Simulation summary

With r²SCAN, we obtain for Cr3RbSe3 (#176) an n-type DOS effective mass of 3.3 m₀, an effective density of states in the conduction band at 300 K of 1.5e+20 per cm³, an energy separation to the next conduction band of the same spin of 0.03 eV, a m_h of 6.4 m₀, a DOS effective mass m*_DOS (holes) of 9.3 m₀ and a valence band effective density of states N_v at 300 K of 7.1e+20 per cm³.

With r²SCAN, we obtain for layered perovskite Ti3La2Li2O10 an n-type DOS effective mass of 1.3 m₀, an effective density of states in the conduction band at 300 K of 3.6e+19 per cm³, a gap to the next-higher conduction band of 0.26 eV, a m_h of 2.8 m₀, a DOS effective mass m*_DOS (holes) of 6.2 m₀ and a valence band effective density of states N_v at 300 K of 3.9e+20 per cm³.

Calculations on C14H14Cl2N2O4Zn (#15) with r2SCAN+rVV10 yield an n-type DOS effective mass of 2.7 m₀, an effective density of states in the conduction band at 300 K of 1.1e+20 per cm³, a gap to the next-higher conduction band of 0.00 eV, a m_h of 3.3 m₀, a DOS effective mass m*_DOS (holes) of 5.6 m₀ and a valence band effective density of states N_v at 300 K of 3.3e+20 per cm³.

With r2SCAN+U+rVV10, we obtain for KAgNiCl6 (P312) an n-type DOS effective mass of 12 m₀, an effective density of states in the conduction band at 300 K of 1.1e+21 per cm³, an energy separation to the next conduction band of the same spin of 0.05 eV, a m_h of 6.6 m₀, a DOS effective mass m*_DOS (holes) of 13 m₀ and a valence band effective density of states N_v at 300 K of 1.2e+21 per cm³.

Calculations on BiAlPd2Hf2 (#122) with r²SCAN yield an n-type DOS effective mass of 0.62 m₀, an effective density of states in the conduction band at 300 K of 1.2e+19 per cm³, a gap to the next-higher conduction band of 0.68 eV, a m_h of 0.83 m₀, a DOS effective mass m*_DOS (holes) of 2.9 m₀ and a valence band effective density of states N_v at 300 K of 1.2e+20 per cm³.

With r²SCAN, we obtain for LiGeF5 (C2/c) an n-type DOS effective mass of 0.83 m₀, an effective density of states in the conduction band at 300 K of 1.9e+19 per cm³, a gap to the next-higher conduction band of 2.33 eV, a m_h of 13 m₀, a DOS effective mass m*_DOS (holes) of 11 m₀ and a valence band effective density of states N_v at 300 K of 9.5e+20 per cm³.

Calculations on SnSr2S4 (#62) with r2SCAN+rVV10 yield an n-type DOS effective mass of 0.64 m₀, an effective density of states in the conduction band at 300 K of 1.3e+19 per cm³, a gap to the next-higher conduction band of 0.00 eV, a m_h of 2.4 m₀, a DOS effective mass m*_DOS (holes) of 3.8 m₀ and a valence band effective density of states N_v at 300 K of 1.8e+20 per cm³.

With r²SCAN, we obtain for SnP4O11 (#64) an n-type DOS effective mass of 0.84 m₀, an effective density of states in the conduction band at 300 K of 1.9e+19 per cm³, a gap to the next-higher conduction band of 0.28 eV, a m_h of 7.0 m₀, a DOS effective mass m*_DOS (holes) of 6.4 m₀ and a valence band effective density of states N_v at 300 K of 4.1e+20 per cm³.

Calculations on La2SrSe4 (#63) with r2SCAN+rVV10 yield an n-type DOS effective mass of 0.86 m₀, an effective density of states in the conduction band at 300 K of 2e+19 per cm³, a gap to the next-higher conduction band of 0.00 eV, a m_h of 1.1 m₀, a DOS effective mass m*_DOS (holes) of 2.3 m₀ and a valence band effective density of states N_v at 300 K of 8.8e+19 per cm³.

With r2SCAN+rVV10, we obtain for Mo2WSe2S4 (#156) an n-type DOS effective mass of 2.0 m₀, an effective density of states in the conduction band at 300 K of 7.2e+19 per cm³, a gap to the next-higher conduction band of 0.02 eV, a m_h of 0.79 m₀, a DOS effective mass m*_DOS (holes) of 1.7 m₀ and a valence band effective density of states N_v at 300 K of 5.5e+19 per cm³.

With r²SCAN, we obtain for Li2SrSnS4 (I-42m) an n-type DOS effective mass of 0.74 m₀, an effective density of states in the conduction band at 300 K of 1.6e+19 per cm³, a gap to the next-higher conduction band of 1.31 eV, a m_h of 0.98 m₀, a DOS effective mass m*_DOS (holes) of 0.99 m₀ and a valence band effective density of states N_v at 300 K of 2.5e+19 per cm³.

Calculations on C15H16BrNO5 (P-1) with r2SCAN+rVV10 yield an n-type DOS effective mass of 16 m₀, an effective density of states in the conduction band at 300 K of 1.7e+21 per cm³, a gap to the next-higher conduction band of 0.07 eV, a m_h of 27 m₀, a DOS effective mass m*_DOS (holes) of 9.5 m₀ and a valence band effective density of states N_v at 300 K of 7.4e+20 per cm³.

Calculations on C8H14ClN3O4S (P21) with r2SCAN+rVV10 yield an n-type DOS effective mass of 22 m₀, an effective density of states in the conduction band at 300 K of 2.6e+21 per cm³, a gap to the next-higher conduction band of 0.00 eV, a m_h of 6.8 m₀, a DOS effective mass m*_DOS (holes) of 9.1 m₀ and a valence band effective density of states N_v at 300 K of 6.9e+20 per cm³.

With r²SCAN, we obtain for WO5Se (#9) an n-type DOS effective mass of 6.2 m₀, an effective density of states in the conduction band at 300 K of 3.9e+20 per cm³, a gap to the next-higher conduction band of 0.77 eV, a m_h of 2.0 m₀, a DOS effective mass m*_DOS (holes) of 5.3 m₀ and a valence band effective density of states N_v at 300 K of 3e+20 per cm³.

Calculations on Rh3TlCs2F12 (#166) with r²SCAN yield an n-type DOS effective mass of 11 m₀, an effective density of states in the conduction band at 300 K of 9.5e+20 per cm³, a gap to the next-higher conduction band of 0.00 eV, a m_h of 6.0 m₀, a DOS effective mass m*_DOS (holes) of 7.0 m₀ and a valence band effective density of states N_v at 300 K of 4.7e+20 per cm³.

Calculations on Ag3AsF6Cl2 (#12) with r²SCAN yield an n-type DOS effective mass of 0.52 m₀, an effective density of states in the conduction band at 300 K of 9.3e+18 per cm³, a gap to the next-higher conduction band of 2.32 eV, a m_h of 1.6 m₀, a DOS effective mass m*_DOS (holes) of 2.1 m₀ and a valence band effective density of states N_v at 300 K of 7.7e+19 per cm³.